First-principles data

[r2SCAN-D4//ωB97X-D3(BJ)] gaseous RuI(CO)2, name: dicarbonyliodoruthenium (remark: not checked against measurements; probably a little low, as the bonds to iodine come out too short): EA_vert = 2.48 eV, vertical detachment energy of the anion = 2.83 eV
[B2GP-PLYP-D3(BJ)//ωB97X-D3(BJ)] gaseous BH(PH3), name: hydrido(phosphine)boron (remark: not checked against measurements; spin-contaminated; an electronic state is unsure): EA_vert = -0.26 eV